Computed values

Task: estimate the MACE-MPA-0 (machine-learned potential) result for PtAgCu6 [P4/mmm].
Answer: bulk modulus 134 GPa